## Mg2Ir2Zn3 [C2/m]
DFT-r2SCAN results
spectral reflectance R(λ) at 450 nm: 55 %
spectral reflectance R(λ) at 550 nm: 60 %
spectral reflectance R(λ) at 633 nm: 64 %
spectral reflectance R(λ) at 650 nm: 64 %

## ScCuZn [Amm2]
DFT-r2SCAN results
spectral reflectance R(λ) at 450 nm: 46 %
spectral reflectance R(λ) at 550 nm: 57 %
spectral reflectance R(λ) at 633 nm: 62 %
spectral reflectance R(λ) at 650 nm: 63 %

## Rh3SiB [P2_1/m]
DFT-r2SCAN results
spectral reflectance R(λ) at 450 nm: 45 %
spectral reflectance R(λ) at 550 nm: 47 %
spectral reflectance R(λ) at 633 nm: 50 %
spectral reflectance R(λ) at 650 nm: 51 %

## MgAu4Zn3 [P4/mmm]
DFT-r2SCAN results
spectral reflectance R(λ) at 450 nm: 79 %
spectral reflectance R(λ) at 550 nm: 70 %
spectral reflectance R(λ) at 633 nm: 72 %
spectral reflectance R(λ) at 650 nm: 73 %

## Ti4AuAlC2 [P-6m2]
DFT-r2SCAN results
spectral reflectance R(λ) at 450 nm: 46 %
spectral reflectance R(λ) at 550 nm: 46 %
spectral reflectance R(λ) at 633 nm: 45 %
spectral reflectance R(λ) at 650 nm: 46 %

## YMg11Cu [C2/m]
DFT-r2SCAN results
spectral reflectance R(λ) at 450 nm: 78 %
spectral reflectance R(λ) at 550 nm: 77 %
spectral reflectance R(λ) at 633 nm: 74 %
spectral reflectance R(λ) at 650 nm: 74 %

## B11 TiAu [P4/nmm]
DFT-r2SCAN results
spectral reflectance R(λ) at 450 nm: 48 %
spectral reflectance R(λ) at 550 nm: 56 %
spectral reflectance R(λ) at 633 nm: 57 %
spectral reflectance R(λ) at 650 nm: 56 %

## LaRhGa3 [Cmcm]
DFT-r2SCAN results
spectral reflectance R(λ) at 450 nm: 48 %
spectral reflectance R(λ) at 550 nm: 47 %
spectral reflectance R(λ) at 633 nm: 53 %
spectral reflectance R(λ) at 650 nm: 53 %

## Pd6CuAs [I4/mmm]
DFT-r2SCAN results
spectral reflectance R(λ) at 450 nm: 54 %
spectral reflectance R(λ) at 550 nm: 58 %
spectral reflectance R(λ) at 633 nm: 60 %
spectral reflectance R(λ) at 650 nm: 61 %

## CrFePt2 [I-4m2]
DFT-r2SCAN results
spectral reflectance R(λ) at 450 nm: 58 %
spectral reflectance R(λ) at 550 nm: 60 %
spectral reflectance R(λ) at 633 nm: 62 %
spectral reflectance R(λ) at 650 nm: 63 %

## Nb13Au3 [Pmmm]
DFT-r2SCAN results
spectral reflectance R(λ) at 450 nm: 63 %
spectral reflectance R(λ) at 550 nm: 65 %
spectral reflectance R(λ) at 633 nm: 66 %
spectral reflectance R(λ) at 650 nm: 66 %

## Cu4Zn3Ga [P4/mmm]
DFT-r2SCAN results
spectral reflectance R(λ) at 450 nm: 57 %
spectral reflectance R(λ) at 550 nm: 52 %
spectral reflectance R(λ) at 633 nm: 48 %
spectral reflectance R(λ) at 650 nm: 58 %

## PdCu3Al2 [C2/m]
DFT-r2SCAN results
spectral reflectance R(λ) at 450 nm: 51 %
spectral reflectance R(λ) at 550 nm: 50 %
spectral reflectance R(λ) at 633 nm: 64 %
spectral reflectance R(λ) at 650 nm: 68 %

## Ca2Au6Zn3 [R-3c]
DFT-r2SCAN results
spectral reflectance R(λ) at 450 nm: 66 %
spectral reflectance R(λ) at 550 nm: 68 %
spectral reflectance R(λ) at 633 nm: 66 %
spectral reflectance R(λ) at 650 nm: 66 %

## LaGa [Pm-3m]
DFT-r2SCAN results
spectral reflectance R(λ) at 450 nm: 62 %
spectral reflectance R(λ) at 550 nm: 65 %
spectral reflectance R(λ) at 633 nm: 58 %
spectral reflectance R(λ) at 650 nm: 59 %

## Ca2LaRh [Cmcm]
DFT-r2SCAN results
spectral reflectance R(λ) at 450 nm: 48 %
spectral reflectance R(λ) at 550 nm: 54 %
spectral reflectance R(λ) at 633 nm: 53 %
spectral reflectance R(λ) at 650 nm: 52 %

## CaThB8 [Cmmm]
DFT-r2SCAN results
spectral reflectance R(λ) at 450 nm: 28 %
spectral reflectance R(λ) at 550 nm: 35 %
spectral reflectance R(λ) at 633 nm: 34 %
spectral reflectance R(λ) at 650 nm: 35 %

## Y4Pt2Ga5 [P2/m]
DFT-r2SCAN results
spectral reflectance R(λ) at 450 nm: 51 %
spectral reflectance R(λ) at 550 nm: 54 %
spectral reflectance R(λ) at 633 nm: 59 %
spectral reflectance R(λ) at 650 nm: 60 %

## BaSrPd2Ga2 [P-3m1]
DFT-r2SCAN results
spectral reflectance R(λ) at 450 nm: 52 %
spectral reflectance R(λ) at 550 nm: 63 %
spectral reflectance R(λ) at 633 nm: 63 %
spectral reflectance R(λ) at 650 nm: 63 %

## Pd5Au2Sn [I4/mmm]
DFT-r2SCAN results
spectral reflectance R(λ) at 450 nm: 57 %
spectral reflectance R(λ) at 550 nm: 63 %
spectral reflectance R(λ) at 633 nm: 67 %
spectral reflectance R(λ) at 650 nm: 67 %

## Sc3Ru3GeSi2 [P-62m]
DFT-r2SCAN results
spectral reflectance R(λ) at 450 nm: 50 %
spectral reflectance R(λ) at 550 nm: 46 %
spectral reflectance R(λ) at 633 nm: 55 %
spectral reflectance R(λ) at 650 nm: 57 %

## LaZrP2 [R-3m]
DFT-r2SCAN results
spectral reflectance R(λ) at 450 nm: 37 %
spectral reflectance R(λ) at 550 nm: 38 %
spectral reflectance R(λ) at 633 nm: 33 %
spectral reflectance R(λ) at 650 nm: 32 %

## Y2ZnIn3 [P6_3/mmc]
DFT-r2SCAN results
spectral reflectance R(λ) at 450 nm: 52 %
spectral reflectance R(λ) at 550 nm: 56 %
spectral reflectance R(λ) at 633 nm: 52 %
spectral reflectance R(λ) at 650 nm: 51 %

## Sr2CuZn2 [C2/m]
DFT-r2SCAN results
spectral reflectance R(λ) at 450 nm: 62 %
spectral reflectance R(λ) at 550 nm: 69 %
spectral reflectance R(λ) at 633 nm: 69 %
spectral reflectance R(λ) at 650 nm: 70 %